{"formula": "adsorbed CF2 on Pt(111)", "xc": "rev-vdW-DF2", "shortest C–Pt bond length between adsorbate and surface [angstrom]": 2.04, "d(F–C) in the adsorbate [angstrom]": 1.35}